Computed values

According to r²SCAN, Si on the In site adjacent to a vacant Ga site (Si_In–Va_Ga) in CuAu-I ordered InGaAs2 (space group P-4m2, no. 115) (In and Ga in alternate (001) planes (the real alloy is mostly random), charge -2) (remark: such values missed their lab check, which had only other elements; one k-point can split like atoms by about 0.3 eV) has an initial-state In 3d binding-energy shift from the perfect crystal (one atom 3.4 Å from the defect's centre) of -0.39 eV, an initial-state Ga 2p binding-energy shift from the perfect crystal (one atom 3.4 Å from the defect's centre) of -0.41 eV, an initial-state In 3d binding-energy shift from the perfect crystal (one atom 3.5 Å from the defect's centre) of -0.44 eV, an initial-state Ga 2p binding-energy shift from the perfect crystal (one atom 3.5 Å from the defect's centre) of -0.45 eV, an initial-state In 3d binding-energy shift from the perfect crystal (mean over 2 atoms 4.6 Å from the defect's centre) of -0.54 eV and an initial-state In 3d binding-energy shift from the perfect crystal (mean over 2 atoms 5.4 Å from the defect's centre) of -0.56 eV.